LDA run on Y3Cu2 (Cmmm), (100) surface, 4.4 Å film finished: density of states N(E) averaged over approximately E_F ± 0.2 eV = 1.449 states/eV per atom